Calculated properties

LDA run on Na2CdPb (F-43m, No. 216) finished: calculated band gap = 0.00 eV
HSE06@PBE run on BiSbTe3 (R3m, No. 160), two-dimensional crystal, 2L finished: calculated band gap = 0.69 eV